Calculated properties

In the lab, MnAg4Sb2S6 (P21/c) shows a density of 5.51 g/cm³ (samsonite, single crystal, microbalance). We ran r²SCAN on MnAg4Sb2S6 [P2_1/c] and found that its modulus of elasticity in shear is 19.5 GPa, its Young's modulus is 51.0 GPa, its Poisson's ratio σ is 0.31, its calculated density is 5.42 g/cm3, its K is 42.4 GPa and its AU is 0.38.

We ran r2SCAN+rVV10 on ordered Mg0.5Zn0.5SnAs2 [I-4] and found that its modulus of elasticity in shear is 29.0 GPa, its Young's modulus is 74.9 GPa, its Poisson's ratio σ is 0.29, its calculated density is 4.98 g/cm3, its K is 59.5 GPa and its AU is 0.70.

When AlZrY2N [P4/mmm] is calculated with r²SCAN, the modulus of elasticity in shear is 73.1 GPa, the Young's modulus is 179 GPa, the Poisson's ratio σ is 0.22, the calculated density is 5.09 g/cm3, the K is 107 GPa and the AU is 0.13.

We ran r²SCAN on Al2CuNi [P4/mmm] and found that its modulus of elasticity in shear is 77.8 GPa, its Young's modulus is 200 GPa, its Poisson's ratio σ is 0.29, its calculated density is 5.96 g/cm3, its K is 157 GPa and its AU is 1.9.